Crystal, Space group, Case, Theory, Result, experiment
Ti4BNS2, P-3m1, -, PET-OMat-S (machine-learned potential), shear modulus (Hill average) 112.2 GPa; Young's modulus (Hill average) 273.6 GPa; elastic constant C11 276.5 GPa; elastic constant C12 83.51 GPa; elastic constant C13 108.4 GPa; elastic constant C33 310.9 GPa, -
w-BN, P63mc, -1.6% uniaxial strain along [11-20], GW (G0W0 from PBE), theoretical band gap 6.6 eV, "unstrained BN (hexagonal, P63/mmc): band gap = 6.0 eV (direct)"
zinc-blende indium(III) arsenide, F-43m, (001) in-plane biaxial strain of -1.6%, r2SCAN+D3(BJ), lowest optical phonon at the zone centre (negative if imaginary) 217.2 cm⁻¹, -
SnSi3, P-4m2, -, SevenNet-l3i5 (machine-learned potential), lowest optical phonon at the zone centre (negative if imaginary) 128.1 cm⁻¹, -